Simulation summary

Q: What does r²SCAN give for Ba2Ag6ZnSn [R-3m, rhombohedral]?
A: The states at the Fermi level is 0.33 per eV per atom.

Q: What does r²SCAN give for Co2IrSb6 [P-31m, trigonal]?
A: The states at the Fermi level is 0.49 per eV per atom.

Task: estimate the r²SCAN result for Ba6MgCu2 [Immm, orthorhombic].
Answer: states at the Fermi level 0.69 per eV per atom

Task: estimate the r²SCAN result for La4CoGe2 [P2_1/m, monoclinic].
Answer: states at the Fermi level 0.45 per eV per atom